Calculated properties

- monoclinic HfO2(001) on amorphous SiO2, O atom (bonded to 1 Si at 1.65 Å and 2 Hf at 2.11 to 2.37 Å; 1.6 Å from the defect's centre; 0.1 Å into the amorphous SiO2 from the interface) at an O vacancy with added 2 H (charge +2; 0.1 Å into the monoclinic HfO2 from the interface) in a stack: HSE06 (remark: one small model of the interface) intrinsic-atomic-orbital (IAO) charge of O (ground state) -0.88 e
- F⁻ attack on a Ga(OH)F(H₂O)-OGa(OH)₂(H₂O) cluster representing Ga₂O₃ with Ga–O bond rupture in aqueous medium, 3 extra explicit H2O, [etchant] = 1 M, incoming ligand coordinates to the metal first: ωB97M-V/C-PCM//B3LYP-D4 (remark: this method missed its lab check; the metal has fewer neighbors than in many solids, so may react far more easily than its film; the metal may hold too few waters; ωB97M-V's barriers on metals are below measured ones; forms with a further bridge, which can be much lower, were left out) Gibbs energy barrier at 25 °C (largest rise from the reactants or any minimum reached first) 19.2 kJ/mol, log10 of the Eyring rate per bond in s⁻¹ (25 °C, 1 mol/L of etchant) 9.4
- amorphous indium-zinc oxide (1:2 In:Zn), Zn atom (bonded to 4 O; 2.49 Å from the defect) at interstitial H (charge -1; as a hydroxyl; nearest metals Zn at 2.5 Å, Zn at 2.5 Å, Zn at 2.7 Å, In at 2.9 Å and Zn at 3.1 Å): LAK on r²SCAN geometries (remark: such values missed their lab check; a learned potential made the glass; it may ionize in a larger cell; metals trap two of the electrons, and in HSE06 such forms are almost never as stable as charge +1; includes a lasting rearrangement of the glass; the sign means little, as η is near 1) quadrupole coupling C_Q of ⁶⁷Zn -14.9 MHz
- α-Al₂O₃, gallium at the aluminum position (GaAl), charge -1, spin 1/2, about C3 symmetry, nucleus: Al with 6 O at 1.85 to 1.99 Å, 3.37 Å from the atom with the most spin, mean of 3 alike: DD-PBE0 on HSE06 geometries (remark: this charge is never the stable one) quadrupole coupling eQVzz/h of ²⁷Al -5.40 MHz, net spin on the atom (in its Voronoi cell) 0.001 electrons
- bond scission of adsorbed C₂H₅ that gives C₂H₄* and H* on iridium (211): rev-vdW-DF2 (remark: this method missed its lab check) activation barrier from the adsorbed reactant 0.31 eV
- the reaction CHCHCHCHC* → CHCHCHCH* + C* on Si-terminated C54-TiSi2(111): rev-vdW-DF2 (remark: this method missed its lab check; the surface itself rearranges) activation barrier from the adsorbed reactant 0.96 eV
- reaction Ni(Me-amd)2* → Ni(Me-amd)* + Me-amd* on Si-terminated NiSi2(111), Me-amd: N,N'-dimethylacetamidinate: rev-vdW-DF2 (remark: this method missed its lab check) activation barrier from the adsorbed reactant 0.48 eV, energy of the transition state relative to the gas-phase reactant -3.48 eV
- the gas-phase reaction TiI → Ti + I: a collision-limit estimate on CCSD(T)//PBE0-D3(BJ) (remark: not checked against measurements; a ground state's spin is unsure) log10 of an upper bound on the high-pressure rate constant in s⁻¹ (200 °C) -15.3, log10 of an upper bound on the high-pressure rate constant in s⁻¹ (300 °C) -10.1, log10 of an upper bound on the high-pressure rate constant in s⁻¹ (400 °C) -6.4
- pristine (100) surface of TiN, reaction [C6H6N]* + WCl5 → Cl* + [C6H6N]WCl4 at a full inhibitor layer of aniline (bound by aniline → C6H6N* + ½ H2; 4.5 per nm²), 1.78 nm² of surface per supercell: rev-vdW-DF2//r²SCAN+rVV10 (remark: not checked against measurements; the separated products may be too high) reaction energy (from the separated reactants to the separated products) -0.47 eV
- 4H-SiC (space group P6₃mc), palladium at the silicon position (PdSi), hexagonal Si position in the 4H lattice, charge q = -1, 3 unpaired e⁻: HSE06 (remark: its small supercell probably lowers the symmetry; from a small supercell, whose images affect the defect strongly) distance from Pd to C (the 3 nearest C) 2.07 Å, stretching force constant between Pd and C (the 3 nearest C) 8.3 eV/Å², distance from Pd to C (the 4th nearest C) 2.08 Å, stretching force constant between Pd and C (the 4th nearest C) 7.8 eV/Å²
- the gas-phase protolysis Pt(MeCp)(CH3)3 + HCl → Pt(MeCp)(CH3)2Cl + CH4: ωB97X-D3(BJ) transition-state entropy at 298 K and 1 bar (relative to the separated reactants, singlet path, step 1 of 2) -164.5 J/(mol K), zero-point contribution to the transition-state enthalpy (relative to the separated reactants, singlet path, step 1 of 2) 4.3 kJ/mol
- gas-phase dissociative electron attachment e⁻ + ZnMe(NEtMe) → ZnMe⁻ + NEtMe: CCSD(T)//ωB97X-D3(BJ) (remark: not checked against measurements) thermochemical threshold energy at 0 K 2.40 eV
- Nb₂C (space group Pnma), relaxed using the r2SCAN functional, b the shortest axis and a the longest: LAK product ρλ of resistivity and mean free path (constant mean free path, along a) 41.4 ×10⁻¹⁶ Ω m², product ρλ of resistivity and mean free path (constant mean free path, along b) 42.2 ×10⁻¹⁶ Ω m², product ρλ of resistivity and mean free path (constant mean free path, along c) 30.5 ×10⁻¹⁶ Ω m², product ρλ of resistivity and mean free path (constant mean free path, from the conductivity's mean over directions) 37.2 ×10⁻¹⁶ Ω m²
- Re(0001) surface: r²SCAN+rVV10 d-band centre of top-layer Re relative to the Fermi level -0.39 eV
- vacuum-separated HfO₂ (100) slab containing 6 cation planes and constructed from the non-centrosymmetric orthorhombic structure (space group Pca2_1), c as the polar axis, uptake of 1 H₂O per surface in a 25 Å² cell: one-shot HSE06 on r²SCAN+rVV10 orbitals and geometries (remark: not checked against measurements; sensitive to the arrangement of H; the k-mesh can miss a band edge) electron affinity (from the bulk band edge, mean of both faces) 1.74 eV
- Pd₂Si (space group P6̄2m), antisite palladium on the silicon sublattice (PdSi), Si 2c site: RPBE + dilute-defect thermodynamics (remark: not checked against measurements; the crystal distorts easily, so it may depend on the cell; a host atom left its site as it relaxed; may depend on the cell's size) effective formation energy at low temperature (stoichiometric crystal) 1.20 eV